Simulation summary

When PO (P-1) is calculated with r2SCAN+rVV10, the volume is 15.2 Å³/atom.